Computed values

Y3Pt2Hg3 (#189) by SevenNet-0 (machine-learned potential) (remark: without LO-TO splitting) → top zone-centre optical mode 157 1/cm
MoCo3Si2 (#123), same cell size and shape as MoRu3Si2 by r2SCAN → average nearest-neighbour interatomic distance 2.499 Å, first-shell ⟨d⟩ at the Co site 2.667 Å
MgRu2P (#63) by r2SCAN → a-axis length 3.115 Å, b lattice parameter 12.00 Å, length of lattice vector c 6.106 Å, mass per unit volume 7.488 g/cm3, average nearest-neighbour interatomic distance 2.393 Å
Si3As4 (P-43m) by r2SCAN (remark: without LO-TO splitting) → top zone-centre optical mode 432 1/cm